Simulation summary

cubic C in Fd3̄m, #227, oxygen-vacancy complex (v_C–O_C), net magnetization 2 μB (q = 0), 3 μB (q = -1) by hybrid DFT (HSE06) (remark: the spin is unsure) -> configuration-coordinate difference ΔQ between the q = 0 and q = -1 equilibrium geometries 1.61 amu^½ Å, max. atomic displacement, 0/-1 0.30 Å
bare InAs(110), band of the umbrella of CH3 bonded to N (mixed with the antisymmetric deformation of CH3 bonded to Si; 2 modes per cell) at the reacting site after the step SiMe3(NMe2) → SiMe3* + NMe2*, 1.6 nm² cell by DFT (PBEsol) (remark: not checked against measurements; the product may have lower forms) -> I_IR per cell (E ⊥ surface) 3.4 km/mol
a shorted capacitor of polar (Pca21) HfO2 (001) between Ti-ended TiC(111) electrodes, 8 cation planes thick, rock-salt TiC strained to fit the film, abrupt single-domain model, polarization counted from cubic fluorite, planes counted from the interface that the polarization points away from by r2SCAN+rVV10 (remark: not checked against measurements; the film became distorted at an interface) -> g(E_F) for cation layer 1 0.22 per eV per cation, g(E_F) for cation layer 2 0.013 per eV per cation, g(E_F) for cation layer 3 0.0018 per eV per cation, g(E_F) for cation layer 4 0.00030 per eV per cation, g(E_F) for cation layer 5 0.0014 per eV per cation, g(E_F) for cation layer 6 0.020 per eV per cation
(Be, Ti)-codoped GaN in the rocksalt structure (8.33% and 8.33% of cation sites, respectively), zero stress, one Ga₄₀Be₄Ti₄N₄₈ special quasirandom structure (SQS) by DFT-LDA (remark: the same calculation in r2SCAN+rVV10 missed its lab check) -> energy relative to the wurtzite phase 720.8 meV per formula unit
tetragonal HfO₄Si in I4₁/amd, #141, oxygen vacancy defect neighboring a titanium dopant on a hafnium site (v_O–Ti_Hf), charge +1, spin 1/2, about Cs symmetry, nucleus: Hf with 8 O at 2.11 to 2.27 Å, 3.62 Å from the atom with the most spin by PBEsol on HSE06 geometries (remark: hardly checked against measurements for such a metal; the isotropic part lacks core polarization) -> isotropic hyperfine coupling constant of ¹⁷⁷Hf 12.3 MHz, ¹⁷⁷Hf anisotropic hyperfine parameter b (A∥ = a + 2b) 0.50 MHz
hexagonal B₂Ta in P6/mmm, #191, vacancy-mediated migration of titanium, Ta-site substitutional–vacancy pair, vacancy also on the Ta site by DFT (r2SCAN) (remark: not checked against measurements; the ideal crystal is unstable in this method; activation energies built on it missed their lab check) -> in-plane migration barrier, (001) plane 6.28 eV, upper-bound activation energy for migration in three dimensions 8.49 eV, peak energy of the highest impurity–vacancy exchange step, measured from the most strongly bound impurity–vacancy pair 5.20 eV
interstitially incorporated Rh in amorphous Al₂SiO₅, defect charge +2, E_F at mid-gap, mean over cells (lowest-energy site in each) by DD-PBE0 on r2SCAN geometries (remark: not checked against measurements; a learned potential made the glass) -> solution energy relative to a free rhodium atom -1.94 eV
AlEt3 adsorbed on bare GaN(10-10), 1.01 intact molecules per nm² by rev-vdW-DF2//r2SCAN+rVV10 (remark: not checked against measurements; counts from the monomer, though the vapour can be largely dimers; at best metastable, as a reacted form is lower in r2SCAN+rVV10) -> adsorption energy (negative if bound) -2.44 eV
molybdenite (MoS₂) in P6₃/mmc, #194, molybdenum vacancy defect neighboring an oxygen dopant on a sulfur site (v_Mo–O_S), 2H polytype, at the measured lattice, charge -2, C1 symmetry, local vibrational mode: the only one found about its light atoms by hybrid DFT (HSE06) (remark: the structure may be metastable in r2SCAN) -> harmonic frequency ω 629 cm-1
hexagonal AlCV₂ in P6₃/mmc, #194, vacancy-mediated migration of lanthanum, Al-site substitutional–vacancy pair, vacancy also on the Al site by PBEsol on r2SCAN geometries (remark: the same calculation in r2SCAN missed its lab check; may not be converged with the cell's size; diffusion in real samples may be far faster) -> diffusion activation energy at the equilibrium vacancy concentration, bulk Al reference 2.93 eV
diffusion of the pair of substitutional Sb and a vacancy on Si sites along the Σ3 (111)[1-10] symmetric tilt grain boundary in fluorite NiSi2 by DFT (r2SCAN) (remark: not checked against measurements) -> migration barrier along [11̄0] 2.21 eV, migration barrier along [112̄] 2.21 eV, minimum migration barrier over directions, relative to the bulk value 0.62 eV, migration barrier in the easiest direction minus the bulk's, plus the segregation energy 0.52 eV
reaction Ni(Me-amd)* → Ni(CH3NC(CH3)NCH2)* + H* on Ni/Si-terminated NiSi(010) (axes b < a < c), Me-amd: N,N'-dimethylacetamidinate by harmonic transition-state theory on optB88-vdW//rev-vdW-DF2 (remark: the same calculation in rev-vdW-DF2 missed its lab check on barriers) -> log10(k_f/s⁻¹) at 200 °C 0.9, log10(k_f/s⁻¹) at 300 °C 3.0, log10(k_f/s⁻¹) at 400 °C 4.4, common logarithm of the rate constant of the back reaction in s⁻¹ per site, at 300 °C and unit coverages -3.0